DFT results

Formula; Symmetry; Case; Method; Remark; Result
alpha-quartz silica; -; Hf_{Si}-S_{O}, +1 charge state, S = 1/2, symmetry close to C1; r2SCAN on HSE06 geometries; -; "combined contribution of all hafnium atoms to the net spin magnetisation -0.01 electrons; combined contribution of all oxygen atoms to the net spin magnetisation 0.15 electrons; combined contribution of all sulfur atoms to the net spin magnetisation 0.85 electrons; combined contribution of all silicon atoms to the net spin magnetisation 0.00 electrons"
ferroelectric orthorhombic hafnia; -; La_{Hf}-Si_{Hf}, 0 charge state, S = 1/2, symmetry close to C1; r2SCAN on HSE06 geometries; "a lower, rearranged state exists; the electron may be partly the host's own"; "combined contribution of all hafnium atoms to the net spin magnetisation -0.02 electrons; combined contribution of all lanthanum atoms to the net spin magnetisation 0.01 electrons; combined contribution of all oxygen atoms to the net spin magnetisation 1.01 electrons; combined contribution of all silicon atoms to the net spin magnetisation 0.00 electrons"
ordered Hf0.5Zr0.5O2; Pc, no. 7; Ta_{Hf}-Y_{Hf}, ferroelectric orthorhombic phase with alternating (001) planes of Hf and Zr, q = +1, S = 1/2, near-C1 symmetry; PBEsol on HSE06 geometries; a lower, rearranged state exists; "combined contribution of all hafnium atoms to the net spin magnetisation -0.02 electrons; combined contribution of all oxygen atoms to the net spin magnetisation 1.03 electrons; combined contribution of all tantalum atoms to the net spin magnetisation 0.00 electrons; combined contribution of all yttrium atoms to the net spin magnetisation 0.00 electrons; combined contribution of all zirconium atoms to the net spin magnetisation -0.01 electrons"
cubic yttria; Ia-3, no. 206; Hf_{Y}-Zr_{Y}, q = +1, S = 1/2, 6-fold and 6-fold coordinated Y sites with mean O–Y distances of 2.28 and 2.28 Å, approximate C1 symmetry; HSE06; -; "combined contribution of all hafnium atoms to the net spin magnetisation 0.01 electrons; combined contribution of all oxygen atoms to the net spin magnetisation 0.39 electrons; combined contribution of all yttrium atoms to the net spin magnetisation 0.30 electrons; combined contribution of all zirconium atoms to the net spin magnetisation 0.30 electrons"
zircon-type hafnium silicate; -; N_{O}-P_{Si}, -1 charge state, S = 1/2, symmetry close to C1; PBEsol on HSE06 geometries; "this charge is never the stable one; not a gapped ground state in this method"; "combined contribution of all hafnium atoms to the net spin magnetisation 0.70 electrons; combined contribution of all nitrogen atoms to the net spin magnetisation 0.00 electrons; combined contribution of all oxygen atoms to the net spin magnetisation 0.25 electrons; combined contribution of all phosphorus atoms to the net spin magnetisation 0.01 electrons; combined contribution of all silicon atoms to the net spin magnetisation 0.03 electrons"
hexagonal lanthana; P-3m1, no. 164; Hf_{La}-Hf_{La}, +1 charge state, S = 1/2, symmetry close to C1; DD-PBE0 on HSE06 geometries; this charge is never the stable one; "combined contribution of all hafnium atoms to the net spin magnetisation 0.13 electrons; combined contribution of all lanthanum atoms to the net spin magnetisation 0.41 electrons; combined contribution of all oxygen atoms to the net spin magnetisation 0.46 electrons"